| Compound | Space group | Case | Functional | Remark | Result |
|---|---|---|---|---|---|
| orthorhombic Na2MnTe2 | No. 72 | - | r2SCAN+rVV10 | - | root-mean-square displacement of tellurium atoms along a at 298 K 0.153 Å; RMS atomic displacement (Te, b axis, 298 K) 0.146 Å; rms displacement of Te along c at 298 K 0.126 Å |
| triclinic Ca2Ru7O18 | No. 2 | - | PBEsol+U | - | ε_s 31.4 |
| rhombohedral SrZnO2 | No. 166 | at a temperature of 600 K | r2SCAN | - | phonon thermal conductivity along the a axis 4.2 W/mK; lattice thermal conductivity κ_l in the b direction 4.2 W/mK; κ_L along c 6.6 W/mK |
| tetragonal EuBi2O4Br | No. 123 | at a temperature of 300 K | r2SCAN | - | median phonon mean free path for heat conduction 38 nm; median v_g of heat-carrying phonons 2.1 km s⁻¹; median relaxation time τ of the heat carriers 19 ps |
| orthorhombic In2VO5 | No. 33 | at a temperature of 300 K | r2SCAN+U | - | cutoff frequency for 50% of the phonon heat transport in 100 nm grains 75 cm^-1; cutoff frequency for 90% of the phonon heat transport in 100 nm grains 234 cm^-1 |
| monoclinic CaN | No. 12 | at a temperature of 600 K | r2SCAN | - | 50% quantile of the κ_L-weighted phonon frequency distribution 94 cm^-1; 90% quantile of the κ_L-weighted phonon frequency distribution 246 cm^-1 |
| tetragonal Ta4N5 | No. 87 | at a temperature of 600 K | r2SCAN | metallic, and in good metals electrons carry most of the heat; by r2SCAN, their part is 9.4 W/(m K) at 300 K; the lattice part leaves out scattering by electrons, so may be too high | phonon thermal conductivity (κ_ph) 7.4 W/mK; isotopically pure κ_ph 7.4 W/mK; lattice thermal conductivity at a grain size of 100 nm 5.0 W/mK; lattice thermal diffusivity α_L 2.2 mm²/s; ρc_v 3.41 MJ/(m³ K); heat-capacity-weighted anharmonic phonon linewidth as a percentage of frequency 2.3 |
| monoclinic Ag2ZnSnTeS3 | No. 8 | - | r2SCAN+rVV10 and r2SCAN | signs depend on the cell's orientation | d11 coefficient 1.2 pC/N; d12 coefficient 0.4 pC/N; d13 coefficient -1.5 pC/N; d15 coefficient 10.6 pC/N; d24 coefficient -9.6 pC/N; d26 coefficient -2.4 pC/N |